DFT results

Q: What does WC give for Tl2PtBr4Cl2 (I4/mmm) (remark: doubtful)?
A: The hole mass (harmonic mean over directions) is 0.925 m_e.

Q: What does r2SCAN+rVV10 give for CaMgK2I6 (Pm)?
A: The hole mass (harmonic mean over directions) is 1.213 m_e.

Task: estimate the PBEsol result for CsTlCu2Br2Cl2 (C2).
Answer: hole mass (harmonic mean over directions) 2.312 m_e, highest zone-centre vibration of the computed cell 389.7 cm⁻¹ and energy of mixing from CsTlCu2Cl4 and CsTlCu2Br4 in the I222 structure 1.902 meV/atom

Task: estimate the LDA result for ZnAlBTe4 (I-4) (remark: doubtful).
Answer: hole mass (harmonic mean over directions) 0.655 m_e

Q: What does LDA give for Na2LaBiTe4 (P2/m) (remark: doubtful)?
A: The hole mass (harmonic mean over directions) is 0.349 m_e.

Q: What does optB88-vdW give for RbNaAg2Te2 (P-3m1)?
A: The hole mass (harmonic mean over directions) is 0.186 m_e.

Task: estimate the r²SCAN result for cadmium manganese sulfide (Cd2MnS3) (P6_3mc) (remark: not the ground state).
Answer: hole mass (harmonic mean over directions) 0.596 m_e and largest spin moment on one atom 4.435 μB

Q: What does PBEsol give for ScCa2BiO6 (R3)?
A: The hole mass (harmonic mean over directions) is 3.069 m_e, the shear modulus (Hill average) is 66.03 GPa, the Young's modulus (Hill average) is 169.9 GPa, the elastic constant C11 is 247.5 GPa and the elastic constant C12 is 112.8 GPa.

Task: estimate the r2SCAN+SOC result for La2CCl2 (P-3m1).
Answer: hole mass (harmonic mean over directions) 2.117 m_e

Task: estimate the PBEsol result for potassium aluminum selenide (KAlSe2) (C2) (remark: doubtful).
Answer: hole mass (harmonic mean over directions) 1.775 m_e

Task: estimate the r²SCAN result for cadmium aluminum selenide (Cd3Al2Se6) (R3).
Answer: hole mass (harmonic mean over directions) 0.757 m_e and highest zone-centre vibration of the computed cell 361.1 cm⁻¹

Task: estimate the TASK result for K2Li4AsSb (Pmm2) (remark: doubtful).
Answer: hole mass (harmonic mean over directions) 0.511 m_e

Task: estimate the PBEsol result for BeMg4Se3Te2 (Imm2) (remark: doubtful).
Answer: hole mass (harmonic mean over directions) 0.753 m_e

Task: estimate the HSE06 result for In3GaAlAs2Sb3 (Cm).
Answer: hole mass (harmonic mean over directions) 0.092 m_e and energy of mixing from Ga4AlAs2Sb3 and In4AlAs2Sb3 in the Cm structure 2.479 meV/atom

Task: estimate the r2SCAN+D3(BJ) result for Zn4Se3SF4 (P1) (remark: doubtful).
Answer: hole mass (harmonic mean over directions) 1.195 m_e

Q: What does vdW-DF3-opt1 give for Cd4ZnSeTe4 (I-4m2)?
A: The hole mass (harmonic mean over directions) is 0.119 m_e.

Task: estimate the r2SCAN+D3(BJ)-ATM result for RbGaCl3 (C2/m).
Answer: hole mass (harmonic mean over directions) 2.702 m_e

Q: What does PBEsol+D3(BJ) give for magnesium cadmium zinc sulfide (MgCd3Zn3S7) (R3m)?
A: The hole mass (harmonic mean over directions) is 0.437 m_e.

Task: estimate the rVV10 result for AsP5 (Cm) (remark: doubtful: the gap is so narrow that the bands may be inverted).
Answer: hole mass (harmonic mean over directions) 0.457 m_e

Q: What does r2SCAN+D3(BJ) give for Ag2TeI6 (R-3)?
A: The hole mass (harmonic mean over directions) is 0.800 m_e.

Task: estimate the LDA result for LiHfNO (Pmmn) (remark: doubtful).
Answer: hole mass (harmonic mean over directions) 0.430 m_e

Task: estimate the EV93 result for RbH2I (Pmmn).
Answer: hole mass (harmonic mean over directions) 1.678 m_e

Q: What does PBEsol give for barium magnesium fluoride (Ba2MgF6) (P-3m1)?
A: The hole mass (harmonic mean over directions) is 1.589 m_e, the shear modulus (Hill average) is 36.98 GPa, the Young's modulus (Hill average) is 95.76 GPa, the elastic constant C11 is 126.6 GPa and the elastic constant C12 is 45.63 GPa.

Q: What does PBEsol give for K3Na6As2P (Immm)?
A: The hole mass (harmonic mean over directions) is 0.227 m_e, the shear modulus (Hill average) is 14.18 GPa, the Young's modulus (Hill average) is 35.33 GPa, the highest zone-centre vibration of the computed cell is 204.6 cm⁻¹, the energy of mixing from KNa2P and KNa2As in the Fm-3m structure is 1.083 meV/atom and the Poisson's ratio (Hill average) is 0.246.

Task: estimate the rVV10 result for Zr2S3Se (P-3m1).
Answer: hole mass (harmonic mean over directions) 0.606 m_e, shear modulus (Hill average) 23.59 GPa, Young's modulus (Hill average) 58.52 GPa, elastic constant C11 124.2 GPa and elastic constant C12 26.35 GPa

Task: estimate the PBEsol result for KGeSb (P6_3mc) (remark: doubtful: the gap is so narrow that the bands may be inverted).
Answer: hole mass (harmonic mean over directions) 0.240 m_e

Q: What does MS1 give for Cs4AgAuPAs (Cm)?
A: The hole mass (harmonic mean over directions) is 1.143 m_e and the energy of mixing from Cs4Ag2PAs and Cs4Au2PAs in the Amm2 structure is 0.141 meV/atom.

Task: estimate the rev-vdW-DF2 result for Mg2Cd4SeSTe4 (C2).
Answer: hole mass (harmonic mean over directions) 0.454 m_e

Task: estimate the LDA result for PdTeO4 (C2/c) (remark: doubtful).
Answer: hole mass (harmonic mean over directions) 3.225 m_e

Task: estimate the LAK result for Sn2Ge2RuP4 (P1).
Answer: hole mass (harmonic mean over directions) 1.228 m_e

Task: estimate the PBEsol result for potassium lanthanum silver iodide (K2LaAgI6) (P-3m1).
Answer: hole mass (harmonic mean over directions) 1.032 m_e

Q: What does LDA give for MgPO3 (R-3)?
A: The hole mass (harmonic mean over directions) is 2.694 m_e.